## reaction Ru(CO)* → Ru* + CO* on Ru(0001) precovered with 9.8 CO per nm², 1.02 nm² cell
harmonic transition-state theory on RPBE//rev-vdW-DF2 results
remark: an adsorbed state may be short-lived; only an estimate, as no saddle converged; may be too fast, as any rise to the separated fragments isn't counted
log10 k_fwd (s⁻¹) at 200 °C: 10.7
log10 k_fwd (s⁻¹) at 300 °C: 11.1
log10 k_fwd (s⁻¹) at 400 °C: 11.3